Computed values

Compound & Method & Valence band offset E_v(Bi2MgO6) − E_v(ZnPdF6) [eV] & Conduction band offset E_c(Bi2MgO6) − E_c(ZnPdF6) [eV] \\
\hline
Bi2MgO6(101)/ZnPdF6(01-12) heterointerface & r2SCAN+rVV10 with HSE06 band edges & 0.726 & -2.11 \\